HSE06 (relaxed in HSE06) run on amorphous In2O3 containing an H_i defect, number of atoms: 180, sample index: 3 (remark: a learned potential made the glass; not checked against measurements; the RPA puts such levels lower in energy) finished: (+1/-1) transition level below the conduction band minimum (most stable site for each charge state, hydride only for charge -1) = -1.49 eV, defect level +1/-1 below EC (positive = below the CBM), with each charge state at its minimum-energy site = -0.64 eV
r2SCAN run on amorphous Ga2O3, O atom (bonded to 3 Ga; 2.94 Å from the defect) at an O vacancy holding one H (charge +1; as H on metal; the missing O was bonded to 3 Ga; nearest metals Ga at 1.7 Å, Ga at 1.9 Å, Ga at 2.1 Å, Ga at 3.3 Å and Ga at 3.4 Å) (remark: not checked against measurements; a learned potential made the glass; without the cell's charged background, about 0.2 eV higher per unit of positive charge; with the core hole its sign may differ) finished: initial-state chemical shift of the O 1s binding energy from its mean in the defect-free film = 0.41 eV, initial-state O 1s core-level shift (CLS) from the same atom's binding energy in the pristine structure = 0.53 eV
r2SCAN run on monoclinic hafnium oxide (space group P21/c), technetium substituting for hafnium, lowest formation energy configuration for each q (remark: not checked against measurements) finished: (−/0) defect level above the top of the valence band = 3.33 eV, pressure coefficient of the (0/-1) charge transition level with respect to the valence band edge = 18 meV/GPa, rate of change with pressure of EC − ET for the (0/-1) level = -13 meV/GPa
r²SCAN+rVV10 run on initially clean Cu(100) after adsorption of 15.8 Cl atoms per nm², surface area of 1.01 nm² per cell (remark: a rebuilt layer, which a real surface needn't reach) finished: number of broken back bonds per cell = 43